Calculated properties

| Compound | Symmetry | Case | Theory | Result |
|---|---|---|---|---|
| Al2GaSb3 | P3m1 | (10-10) in-plane biaxial strain of +0.8% | r²SCAN+D3(BJ)-ATM+SOC | strain energy 1.326 meV per atom; average of the two in-plane principal stresses (tension taken as positive) 0.912 GPa |
| SrHBr | P4/nmm | on the lattice of SrHI | GW (G0W0 from PBE) | calculated minimum direct energy gap 5.753 eV |
| AlSc2N3 | P-3m1 | +2.4% axial strain in the [0001] direction | SevenNet-0 (machine-learned potential) | strain energy 6.556 meV per atom; uniaxial stress σ (positive in tension) 8.495 GPa |
| NaKGeF6 | F-43m | - | DFT-PBEsol | average electron effective mass 0.66 m₀ |